HSE06 gives GaZnCaSr$_2$AsO$_4$ (#11) a calculated bandgap of 1.02 eV.